Calculated properties

compound, space group, case, method, remark, ΔEf [eV per atom]
CoFe₄Mn₄, "I4/mmm, No. 139", -, MS0, doubtful: it includes the strain energy of another functional's geometry, 0.04
Sc₂SbS, "Pnma, No. 62", -, vdW-DF-cx, doubtful: it includes the strain energy of another functional's geometry, -1.60
Bi₃Pt₄SbAs₄, "R3, No. 146", -, DFT-HSE06, doubtful: it includes the strain energy of another functional's geometry, -0.50
Sc₅SiSe₄, "I4/m, No. 87", -, PET-OMAD-S (machine-learned potential), -, -1.56
Bi₂LaSb₂, "Cmcm, No. 63", -, optPBE-vdW, doubtful: it includes the strain energy of another functional's geometry, -0.43
NiPt3Ag5, Imm2, -, DFT-r2SCAN, -, 0.05
ReWTaS₆, "Cm, No. 8", "isolated sheet, 1L nanosheet", HSE06+D3(BJ), doubtful: it includes the strain energy of another functional's geometry, -0.93
Nb₃Ca₂SrO₉, "P3̄m1, No. 164", -, DFT-PBEsol, -, -2.90
Rb₂TeCl₄I₂, "I4/m, No. 87", -, DFT-PBEsol, -, -1.23
CoAsO₄, "Imma, No. 74", -, DFT-PBEsol, -, -1.17
Cr₉W₃Mo, "R3m, No. 160", -, r2SCAN+rVV10, -, 0.28
Ca₄SeTe₃, "Cmmm, No. 65", -, MACE-MPA-0 (machine-learned potential), -, -1.75